Task: estimate the TASK result for interstitial H near the interface of SiO2 on Si0.5Ge0.5(001) strained to Si (2.1 Å into the Si0.5Ge0.5 from interface 1, bonded to 2 Si at charge +1, bonded to 1 Si at charge -1) (remark: one site in one model; its depth differs with its charge; the same calculation in HSE06 missed its lab check).
Answer: transition level above valence band of Si0.5Ge0.5 (+1/-1) 0.11 eV